- calcium yttrium antimonide (Ca3Y2Sb4) in No. 7: DFT-r2SCAN theoretical density 4.82 g cm⁻³, E_hull (compound itself excluded from the hull) 22 meV per atom, energy of cohesion 4.04 eV per atom
- Ta(CN2)N in P42/m: r2SCAN+rVV10 theoretical density 5.76 g cm⁻³, E_hull (compound itself excluded from the hull) 132 meV per atom, energy of cohesion 6.67 eV per atom
- MgNb2Si in C2/m: DFT-r2SCAN theoretical density 5.51 g cm⁻³, E_hull (compound itself excluded from the hull) 64 meV per atom, energy of cohesion 5.24 eV per atom, DOS at EF 0.57 per eV per atom
- ruthenium carbide (Ru4C) in No. 194: DFT-r2SCAN theoretical density 11.50 g cm⁻³, E_hull (compound itself excluded from the hull) 184 meV per atom, energy of cohesion 6.38 eV per atom, DOS at EF 0.65 per eV per atom
- yttrium molybdenum nitride (YMo2N5) in No. 35: DFT-r2SCAN theoretical density 5.34 g cm⁻³, E_hull (compound itself excluded from the hull) 182 meV per atom, energy of cohesion 5.60 eV per atom, DOS at EF 0.14 per eV per atom
- Nb3SbS6 in No. 193: r2SCAN+rVV10 theoretical density 4.91 g cm⁻³, E_hull (compound itself excluded from the hull) 13 meV per atom, energy of cohesion 5.27 eV per atom
- vanadium oxide (VO2) in No. 31: r2SCAN+U theoretical density 4.65 g cm⁻³ [expt.: VO2 (P21/c): density 4.654 g/cm³]
- Ba2GeO3 in No. 14: DFT-r2SCAN theoretical density 5.70 g cm⁻³, E_hull (compound itself excluded from the hull) -2 meV per atom, energy of cohesion 5.28 eV per atom
- vanadium oxide (V8O19) in No. 1: DFT-r2SCAN theoretical density 3.87 g cm⁻³, E_hull (compound itself excluded from the hull) 41 meV per atom, energy of cohesion 5.86 eV per atom
- gallium vanadium oxide (Ga3VO6) in No. 61: r2SCAN+U theoretical density 5.33 g cm⁻³, E_hull (compound itself excluded from the hull) 35 meV per atom
- scandium bismuth telluride (Sc2BiTe) in No. 194: DFT-r2SCAN theoretical density 6.68 g cm⁻³, E_hull (compound itself excluded from the hull) 26 meV per atom, energy of cohesion 4.24 eV per atom, DOS at EF 0.66 per eV per atom
- SiSe in No. 2: r2SCAN+rVV10 theoretical density 3.58 g cm⁻³, E_hull (compound itself excluded from the hull) 27 meV per atom, energy of cohesion 4.11 eV per atom
- sodium copper telluride (NaCuTe) in No. 62: r2SCAN+rVV10 theoretical density 4.91 g cm⁻³, energy of cohesion 3.13 eV per atom
- cobalt palladium selenide (CoPd3Se) in No. 4: DFT-r2SCAN theoretical density 9.97 g cm⁻³, E_hull (compound itself excluded from the hull) 139 meV per atom, energy of cohesion 3.95 eV per atom, DOS at EF 0.48 per eV per atom
- indium titanium oxide (InTiO3) in No. 194: r2SCAN+U theoretical density 5.81 g cm⁻³, E_hull (compound itself excluded from the hull) 174 meV per atom, DOS at EF 0.40 per eV per atom
- FeCoSi in Pnma: DFT-r2SCAN theoretical density 7.16 g cm⁻³, E_hull (compound itself excluded from the hull) 193 meV per atom, energy of cohesion 4.88 eV per atom, DOS at EF 0.47 per eV per atom
- CoNi5GeTe2 in No. 107: DFT-r2SCAN theoretical density 8.40 g cm⁻³, E_hull (compound itself excluded from the hull) 94 meV per atom, energy of cohesion 4.17 eV per atom, DOS at EF 0.45 per eV per atom
- aluminum titanium sulfide (Al2TiS4) in No. 91: r2SCAN+rVV10 theoretical density 3.00 g cm⁻³, E_hull (compound itself excluded from the hull) 65 meV per atom, energy of cohesion 4.85 eV per atom
- Nb3N2 in P-31m: DFT-r2SCAN theoretical density 8.21 g cm⁻³, E_hull (compound itself excluded from the hull) 29 meV per atom, energy of cohesion 6.91 eV per atom, DOS at EF 0.32 per eV per atom
- zinc cobalt telluride (Zn3CoTe5) in No. 6: r2SCAN+rVV10 theoretical density 6.24 g cm⁻³, E_hull (compound itself excluded from the hull) 51 meV per atom, energy of cohesion 2.88 eV per atom, DOS at EF 0.14 per eV per atom
- OsSbO4 in No. 11: DFT-r2SCAN theoretical density 8.02 g cm⁻³, E_hull (compound itself excluded from the hull) 109 meV per atom, energy of cohesion 4.84 eV per atom
- calcium yttrium hydride (CaYH4) in No. 123: DFT-r2SCAN theoretical density 2.99 g cm⁻³, E_hull (compound itself excluded from the hull) 34 meV per atom, energy of cohesion 3.29 eV per atom, DOS at EF 0.25 per eV per atom
- bismuth iron palladium oxide (Bi2FePdO6) in No. 7: r2SCAN+U+rVV10 theoretical density 8.74 g cm⁻³, E_hull (compound itself excluded from the hull) 34 meV per atom
- tantalum molybdenum chromium carbide (TaMoCrC) in No. 14: DFT-r2SCAN theoretical density 11.30 g cm⁻³, E_hull (compound itself excluded from the hull) 393 meV per atom, energy of cohesion 6.13 eV per atom, DOS at EF 0.62 per eV per atom